Simulation summary

| formula | symmetry | system | method | result |
|---|---|---|---|---|
| Co2PtPdSi2 | P4mm, tetragonal | +1.5% uniaxial deformation along [110] | vdW-DF-cx | theoretical electronic band gap 0.00 eV |
| La2O2Te | P-3m1, trigonal | - | PBEsol+SOC | reciprocal of the direction-averaged inverse hole effective mass 0.486 m_e |
| Sc3TiZn4 | P4/mmm, tetragonal | - | r2SCAN meta-GGA | formation energy per atom -0.36 eV atom⁻¹ |
| Ca3SSe2 | P-3m1, trigonal | - | DFT-LDA | reciprocal of the direction-averaged inverse hole effective mass 0.412 m_e |